With SG4, we obtain for ordered Sc4Se1.5S1.5 (space group C2/m) (remark: doubtful: it includes the strain energy of another functional's geometry) a ΔE_mix vs. Cmmm Sc4S3 and Cmmm Sc4Se3 of 13.39 meV per atom.